Computed values

Calculations on PtAuAl4 [P4/mmm] with PBEsol (remark: doubtful: the cell and its end members may not have kept one structure) yield an energy of mixing from AuAl2 and PtAl2 in the Fm-3m structure of 1.548 meV/atom.